Simulation summary

Within r2SCAN+rVV10+SOC, a neutral Pb vacancy (site 1 of 2) in Pb₆S₅Te in C2/m (36-atom supercell, referenced to the pure elements) (remark: doubtful: it includes the strain energy of another functional's geometry) is found to have a defect formation energy of 2.23 eV. Within r2SCAN meta-GGA, a neutral H interstitial in Ba2GaTe4 in P21/m (28-atom cell, from the pure elements) (remark: doubtful) is found to have a defect formation energy of 1.10 eV.